According to r²SCAN on HSE06 geometries, a Zn$_\text{Si}$ center in 3C-SiC (F$\bar{4}$3m) (3C polytype, charge -1, spin 1/2, about C3v symmetry, nucleus: C with 3 Si at 1.82 to 1.84 Å and 1 Zn at 2.01 Å, 3.36 Å from the atom with the most spin, mean of 3 alike) (remark: in a test radical the isotropic part was over 25% off the all-electron value) has an isotropic ¹³C hyperfine coupling a of 6.88 MHz and an axial ¹³C hyperfine coupling b (A∥ = a + 2b) of 5.25 MHz.